Computed values

At the PBEsol on HSE06 geometries level, a defect pair of interstitial potassium and an aluminum atom occupying a silicon lattice site (K_i–Al_Si) in α-quartz silica (defect charge +1, electron spin 1/2, point symmetry ~C1) (remark: HSE06, which gave the structure, may spread the hole too far) shows a sum of Al atomic spin populations of -0.01 electrons, a sum of K atomic spin populations of 0.00 electrons, a sum of O atomic spin populations of 1.01 electrons and a sum of Si atomic spin populations of 0.00 electrons.